DFT results

We ran HSE06 on RbBeCl3 (#36) and found that its length of lattice vector a is 6.975 Å, its unit-cell parameter b is 14.29 Å, its lattice parameter c is 5.761 Å, its density ρ is 2.323 g/cm³, its average nearest-neighbor distance ⟨dNN⟩ is 2.278 Å and its shortest interatomic distance is 1.980 Å.